DFT results

Pd4Sb (I4/m), (121) surface by DFT (r2SCAN) -> workfunction 4.88 eV
Zr<sub>35</sub>Po (P-6m2) by DFT (r2SCAN) -> volume 23.5 Å³/atom
Ca4WSb4O13 (P4/m) by r²SCAN+rVV10 -> modulus of rigidity 22 GPa, Young modulus 58 GPa
NaAgAl<sub>2</sub>(CO<sub>3</sub>)<sub>2</sub>(OH)<sub>4</sub> (C2/m) by r²SCAN+rVV10 -> volume 9.7 Å³/atom
SF6 (P-3m1) by DD-r²SCANH -> DD-r²SCANH direct–fundamental gap difference E<sub>g</sub>,dir − E<sub>g</sub> 0.00 eV
Na11TlRh6F36 (P3) by DFT (r2SCAN) -> crystal density 4.11 g/cm³, formation energy ΔE<sub>cp</sub> relative to the most competing phases 39 meV atom⁻¹, cohesive energy 3.76 eV per atom
Nb<sub>6</sub>O (C2/m) by DFT (r2SCAN) -> magnetic moment 0.00 μB/atom
Cu<sub>2</sub>NiMn<sub>3</sub>O<sub>8</sub> (Cm) by r²SCAN+U -> formation energy per atom -1.51 eV per atom
Nb<sub>2</sub>VO<sub>3</sub> (P4/mmm) by DFT (r2SCAN) -> volume 11.9 Å³/atom
InAlAs<sub>2</sub> (Pna2<sub>1</sub>) by an optimally tuned hybrid (PBE-based, with a spin-orbit correction) -> calculated lowest direct band gap minus fundamental band gap from the optimally tuned hybrid 0.00 eV
In<sub>4</sub>S<sub>3</sub> (Pnnm) by DFT (r2SCAN) -> magnetic moment 0.00 μB/atom
CoIrGa2 (Fm-3m), no spin by r²SCAN+rVV10 -> bulk modulus B<sub>0</sub> 228 GPa
Ir<sub>2</sub>Nb<sub>9</sub>N<sub>8</sub> (0001) (R3m) by DFT (r2SCAN) -> ΔE_F* (r2SCAN) 0.32 eV
Bi2Zr6O15 (P-1) by DFT-PBEsol -> crystal density 6.77 g/cm³, formation energy ΔE<sub>cp</sub> relative to the most competing phases 26 meV atom⁻¹
BaSr<sub>5</sub>Al<sub>20</sub>Si<sub>4</sub> (P4/mmm) by DFT (r2SCAN) -> surface energy of the most stable facet and termination 0.39 J/m^2, work function Φ for the most stable facet and termination 2.00 eV
Sr<sub>2</sub>Al<sub>2</sub>Ge<sub>3</sub> (C2/m) by DFT (r2SCAN) -> volume 25.1 Å³/atom